Computed values

intermetallic MgHfNi$_{2}$Bi$_{2}$(110) (space group I$\bar{4}$2d, No. 122), 4.4 Å thin film; HSE06; EA: 3.57 eV
Ga$_{2}$SnTe (gallium tin telluride) (space group I$\bar{4}$2d, No. 122), (110) facet, 13.1 Å thin film; HLE16; EA: 4.67 eV
ordered Ga$_{1.5}$Al$_{0.5}$NAs(010) (space group Cm, No. 8), 5.3 Å thin film; HISS+SOC (remark: doubtful: this k-mesh is coarse for a metal); EA: 3.90 eV
ordered K$_{0.4}$Li$_{0.6}$Br(010) (space group C2/m, No. 12), 6.3 Å thin film; HSE06; EA: 1.66 eV
I2 S1 Sb2 Se1 (space group Pm, No. 6), two-dimensional crystal, 1-layer-thick film; HISS+SOC (remark: doubtful); EA: 4.57 eV
S1 Se1 Sn1 Zn1, two-dimensional crystal; TM (remark: doubtful); EA: 3.90 eV
Be2H3BO5 (space group P1), sheet, 1 layer; HSE12s (remark: doubtful); EA: 0.73 eV
Li$_{2}$HfCl$_{6}$ (lithium hafnium chloride), Se$_{Cl}$ in a sheet, 1 of 24 replaced; HSE06; EA: 5.74 eV
Al1 Ge1 Te3, two-dimensional crystal; HSE06; EA: 3.80 eV
Ba1 N1 O1 Y1(010) (space group Pca2$_{1}$, No. 29), 8.4 Å thin film; r2SCAN+rVV10; EA: 0.89 eV
SrCaHgP$_{2}$ (strontium calcium mercury phosphide) (space group Cmc2$_{1}$, No. 36), (100) facet, 8.5 Å thin film; vdW-DF3-opt1; EA: 3.44 eV
AgCl (silver chloride) (space group R3m, No. 160), (11$\bar{2}$0) facet, 6.3 Å thin film; HSE12; EA: 3.97 eV; vs measured: AgCl (Fm-3m): electron affinity = 3 eV
Ag$_{2}$PbBr$_{4}$ (silver lead bromide) (space group C2/m, No. 12), (110) facet, 4.2 Å thin film; HSE03; EA: 4.48 eV
Ge1 O6 Pb1 Te1(11$\bar{2}$0) (space group P312, No. 149), 5.1 Å thin film; r2SCAN+rVV10; EA: 3.59 eV
alpha-ruthenium tetraphosphide(010), 9.3 Å thin film; r2SCAN+rVV10; EA: 4.89 eV
ordered Ba$_{0.5}$Sr$_{0.5}$ZnSi$_{0.5}$Sn$_{0.5}$(11$\bar{2}$0) (space group P3m1, No. 156), 8.9 Å thin film; PBEsol; EA: 3.10 eV